r2SCAN+rVV10 gives a ZrSi₂(010)/PbSb₂O₆(101̄2) stack a shortest interatomic distance across the interface of 2.04 Å and an interfacial dipole shift of -0.22 eV.

r2SCAN+rVV10 predicts that a Cu₃Al(100)/InSb(110) stack has a shortest interatomic distance across the interface of 2.61 Å and an interfacial dipole shift of 0.71 eV.